Computed values

| Formula | System | Theory | Remark | Arrhenius activation energy of molecular desorption (250 °C) [eV] | Log10 of the rate constant of molecular desorption in s⁻¹ (150 °C) | Log10 of the rate constant of molecular desorption in s⁻¹ (250 °C) | Log10 of the rate constant of molecular desorption in s⁻¹ (350 °C) |
|---|---|---|---|---|---|---|---|
| bare W(110) | tetrakis(dimethylamido)hafnium adsorbed on a full inhibitor layer of hexanethiol (bound by HexSH → C6H13S* + ½ H2; 6.1 per nm²), less one molecule per cell,, 1.48 nm² cell | transition-state theory on optB88-vdW//r²SCAN+rVV10 | not checked against measurements; the reference layer relaxed to a lower form; with estimated vibrations | 0.92 | 8.2 | 10.3 | 11.7 |